Compound & Symmetry & Case & measured & Theory & Remark & Result \\
\hline
Ca2W3O8 & Cm & - & - & r²SCAN+rVV10 & - & bulk modulus 153 GPa \\
Mg30MnVO32 & P4/mmm & - & - & r²SCAN+U & the magnetic order is undecided & maximum local moment m_max 4.20 μ_B; net magnetization 0.04 T; energetic preference for ferromagnetism over the lowest-lying alternative ordering -1 meV per magnetic atom \\
Ti5VC6 & C2/m & - & - & DFT-r2SCAN & - & density 5.07 g/cm³; ΔE vs. competing phases 6 meV atom⁻¹; cohesive energy of the solid 7.06 eV per atom; DOS at E_F 0.22 per eV per atom \\
Ag2CdGeSe4 & I-4 & - & - & DFT-HSE06 & - & magnetic moment 0.00 μB/atom \\
Cu5In & P-62m & (10-12)-oriented surface & - & DFT-r2SCAN & - & surface energy γ 1.38 J/m^2 \\
Ca2YO3 & Immm & - & - & DFT-r2SCAN & - & line resistivity at 8 nm linewidth and 300 K (square cross-section, r2SCAN with any spin-orbit coupling correction) 36.6 μΩ cm; Drude relaxation time at 300 K (r2SCAN, with any spin-orbit correction) 10.6 fs; electrical resistivity due to phonon scattering at 77 K in the Ziman approximation, using r2SCAN with any correction for spin-orbit interaction 1.26 μΩ cm; unscreened free-carrier plasma energy (r2SCAN meta-GGA, any SOC correction included) 4.71 eV; d ln ρ_e-ph/dT at T = 300 K (r2SCAN, SOC-corrected where applicable) 0.434 % per K; resistivity anisotropy ρ_max/ρ_min (r2SCAN, with any spin-orbit correction) 1.14 \\
Hf2Ge & I4/mcm & (110) surface & - & DFT-r2SCAN & - & surface energy γ 2.54 J/m^2 \\
alpha-dilanthanum trisulfide & - & - & La2S3 (γ, Th3P4-defect structure, I-43d): optical gap = 2.9 eV & DFT-r2SCAN & - & theoretical direct gap E_g^dir 1.35 eV \\
Mn3Nb6O11 & P-3m1 & temperature: 300, grain: 50 & - & Boltzmann equation in PET-OMat, on a structure that the potential relaxed and DFT didn't & without scattering by spins & mean LTC at 300 K (phonon Boltzmann equation, machine-learned force field) 10.62 W m-1 K-1; lattice thermal conductivity along the most conductive direction at 300 K from the Boltzmann transport equation with a machine-learned potential 11.03 W m-1 K-1; lattice contribution to the thermal conductivity at 300 K, minimized over direction (Boltzmann equation, ML interatomic potential) 9.80 W m-1 K-1; ratio of largest to smallest principal lattice thermal conductivity at 300 K from the phonon Boltzmann equation with a machine-learnt potential 1.13; κ_L,avg (300 K, isotopically pure, BTE, MLIP) 10.70 W m-1 K-1; κ_L along a at 300 K (MLIP, BTE) 11.03 W m-1 K-1 \\
Cu2HgSiSe3S & Cm & - & - & DFT-r2SCAN & - & static dielectric constant 15.5 \\
Ag2GeS3 & Cc & - & Ag2GeS3 (orthorhombic, Cmc21): density = 4.82 g/cm³ (experimental) & DFT-r2SCAN & - & density 4.79 g/cm³; ΔE vs. competing phases 7 meV atom⁻¹; cohesive energy of the solid 3.37 eV per atom \\
Fe3CrV4O16 & P2/m & - & - & r²SCAN+U & - & theoretical band gap 1.86 eV \\
Dy2(CN2)3 & C2/m & - & - & rev-vdW-DF2 & - & V/N 12.6 Å3/atom \\
Y4CN & Imma & (101)-oriented surface & - & DFT-r2SCAN & - & WF 3.80 eV \\
Ta3C2 & P-3m1 & - & - & DFT-r2SCAN & - & V/N 12.8 Å3/atom \\
BeGeP2 & I-42d & temperature: 300, bands: hse06, carriers: holes, doping: 19 & - & strained cells' levels (r²SCAN, without spin-orbit coupling) & - & valence-band deformation potential 2.2 eV \\